First-principles data

CaLaAuGa [No. 215] by PET-OMat-S (machine-learned potential) → volume 26.0 Å3/atom
delta′-niobium(III) nitride by DFT-r2SCAN → DOS within ~0.2 eV of E_F 0.180 states/eV per atom, mean magnitude of the group velocity on the Fermi surface 4.542 10⁵ m/s